Compound & Space group & System & Method & Remark & Result & measured \\
\hline
Ba2Zn2BiSbF2 & P4mm, No. 99 & - & r2SCAN meta-GGA & - & mean atomic volume 25 Å³ per atom & - \\
Cu2GaAl2 & P-3m1, No. 164 & - & optB88-vdW & - & mean atomic volume 16 Å³ per atom & - \\
NiTe2 & Pnnm, No. 58 & - & r2SCAN meta-GGA & - & density of states within about 0.2 eV of the Fermi energy 0.587 states/eV per atom & - \\
KLaBaF6 & P3, No. 143 & - & HSE06 hybrid DFT & doubtful & hole effective mass (harmonic mean over directions) 2.197 mₑ & - \\
4H-ZnS & - & +2% uniaxial strain along [11-20] & PET-MAD-S 1.6 (machine-learned potential) & - & energy relative to the unstrained structure 2.087 meV per atom; σ (uniaxial, tension positive) 1.753 GPa & - \\
GaBr2I & P-1, No. 2 & at 2 GPa & HSE06+D3 & - & cell parameter a 6.671 angstrom; lattice constant b 6.735 angstrom; unit cell dimension c 7.447 angstrom; crystallographic density Dx 4.676 g/cm3; average nearest-neighbor distance 2.357 angstrom; shortest bond length from Ga to its first coordination sphere 2.269 angstrom & - \\
In2AlGaN2Sb2 & Pm, No. 6 & - & DFT (PBEsol) & - & density of states within about 0.2 eV of the Fermi energy 0.174 states/eV per atom; isotropic shear modulus μ (Hill approximation) 13.86 GPa; VRH Young's modulus 37.65 GPa; Poisson's ratio νH in the Hill approximation 0.358; longitudinal sound speed in the polycrystalline material 3.306 km s⁻¹; transverse acoustic velocity vT in polycrystalline form 1.556 km s⁻¹ & - \\
LaAgMg5 & P4/mmm & - & WC & - & density of states within about 0.4 eV of the Fermi energy 0.738 states/eV per atom & - \\
AuSbSe2 & R-3m, No. 166 & on the lattice of AuIrSe2 & DFT (PBEsol) & - & density of states within about 0.2 eV of the Fermi energy 0.106 states/eV per atom & - \\
K3VO4 & I-42m, No. 121 & +2% biaxial strain in the (001) plane & DFT (PBEsol) & - & lowest zone-centre optic mode frequency (negative when imaginary) 67.54 cm-1; mean clamped-ion dielectric constant 2.610; long-wavelength index of refraction (isotropic average) 1.615; ne − no -0.008 & - \\
Ba2SrSnO & P4/mmm & - & SevenNet-0 (machine-learned potential) & - & E_form -1.5 eV per atom & - \\
MnZn3Te4 & P-42m, No. 111 & +0.8% biaxial strain in the (110) plane & vdW-DF2 & - & largest atomic spin magnetic moment 4.123 Bohr magnetons & - \\
In3BP3Sb & P3m1, No. 156 & on the lattice of Ga3BP3Sb & DFT (PBEsol) & without LO-TO splitting & top zone-centre optical mode 590 cm-1 & - \\
ZnHg2S3 & Cc, No. 9 & - & PBE0 & - & mean atomic volume 24 Å³ per atom & - \\
AlP & P42/mnm, No. 136 & -1.5% uniaxial strain along [001] & GLLB-SC & - & calculated band-gap energy 3.1 eV & unstrained AlP (F-43m): band gap 2.5 eV (0 K) \\
Au3Sn6Bi2Sb & C2/m, No. 12 & - & r2SCAN meta-GGA & - & avg. distance from Sb to its 6 NNs 3.069 angstrom; avg. distance from Bi to its 6 NNs 3.147 angstrom & - \\
YHBrI & P63mc, No. 186 & - & vdW-DF3-opt1 & - & E_form -1.7 eV per atom & - \\
CaLa2ZrO6 & R3, No. 146 & on the lattice of SrLa2ZrO6 & mBEEF & - & calculated direct band gap 4.844 eV & - \\
EuAgSeF & P4/nmm, No. 129 & +1% uniaxial strain along [110] & HSE06 hybrid DFT & - & magnetization M 1.8 μB/atom & - \\
In2Al2PAs3 & P3m1 & +2.4% biaxial strain in the (10-10) plane & HSE06 hybrid DFT & - & calculated band-gap energy 1.1 eV & - \\
In2Ga2AlN5 & R3m, No. 160 & - & HSE12 & - & calculated band-gap energy 2.0 eV & - \\
CuInTe2 & I-42d & -0.5% biaxial strain in the (110) plane & HSE06 hybrid DFT & - & lowest zone-centre optic mode frequency (negative when imaginary) 51.16 cm-1 & - \\
Ag3As & Pmmn & - & MACE-MPA-0 (machine-learned potential) & - & isotropic shear modulus μ (Hill approximation) 15.50 GPa; VRH Young's modulus 43.56 GPa; Poisson's ratio νH in the Hill approximation 0.405; longitudinal sound speed in the polycrystalline material 3.280 km s⁻¹; transverse acoustic velocity vT in polycrystalline form 1.312 km s⁻¹; θD from the mean sound velocity 167.7 K & - \\
HgSn2ZnTe4 & C2/m, No. 12 & - & SOGGA & - & mean atomic volume 27 Å³ per atom & - \\